First-principles data

| formula | space group | functional | remark | ΔH_mix relative to BiSO (I4/mmm) and SbSO (I4/mmm) [meV atom⁻¹] |
|---|---|---|---|---|
| BiSb3S4O4 | Amm2, #38 | HSE06 hybrid DFT | doubtful: the cell and its end members may not have kept one structure | -7.796 |
| BiSbS2O2 | Cmcm, #63 | HSE06 hybrid DFT | doubtful: the cell and its end members may not have kept one structure | -19.43 |
| Bi3SbS4O4 | Amm2 | r2SCAN meta-GGA | doubtful: the cell and its end members may not have kept one structure | -7.626 |